Simulation summary

1. wurtzite magnesium telluride in P6₃mc, (101̄0) face, 8.0 Å slab: WC (remark: doubtful: it includes the strain energy of another functional's geometry) surface energy per unit area 0.31 J m⁻²
2. Ni₃Sn₄ in C2/m, (110) face, 11.4 Å slab: MACE-MPA-0 (machine-learned potential) surface energy per unit area 1.00 J m⁻²
3. Ti3CN2 in P-3m1, (10-10) surface, 10.5 Å film: r2SCAN (remark: doubtful: it includes the strain energy of another functional's geometry) surface energy per unit area 3.19 J m⁻²
4. TiNbCu2 in P2/m, (100) surface, 9.6 Å film: PET-OMat-S (machine-learned potential) surface energy per unit area 1.96 J m⁻²
5. FeB-type titanium monosilicide in Pnma, (010) face, 3.6 Å slab: PBE (remark: doubtful: it includes the strain energy of another functional's geometry) surface energy per unit area 1.95 J m⁻²
6. stannic oxide in P3₂21, (0001) face, 10.4 Å slab: PBE (remark: doubtful: it includes the strain energy of another functional's geometry) surface energy per unit area 0.66 J m⁻²
7. ordered Ba₀.₈Sr₀.₂ in I4/m, (100) face, 10.8 Å slab: PBEsol surface energy per unit area 0.40 J m⁻²
8. AlCu in C2/m, (100) face, 17.3 Å slab: LDA (remark: doubtful: it includes the strain energy of another functional's geometry) surface energy per unit area 1.21 J m⁻²
9. C49 titanium disilicide in Cmcm, (001) face, 5.3 Å slab: r2SCAN (remark: doubtful: it includes the strain energy of another functional's geometry) surface energy per unit area 1.79 J m⁻²
10. In2GaAsSb2 in P3m1, (11-20) surface, 8.8 Å film: r2SCAN surface energy per unit area 0.46 J m⁻²
11. SrAg2Sn2 in I4/mmm, (100) surface, 4.6 Å film: LDA surface energy per unit area 0.85 J m⁻²
12. In₃Sn in Cm, (010) face, 8.3 Å slab: PBE (remark: doubtful: it includes the strain energy of another functional's geometry) surface energy per unit area 0.18 J m⁻²